[HSE06] AuCuLu10 (space group I4/mmm, #139): formation energy = -0.15 eV per atom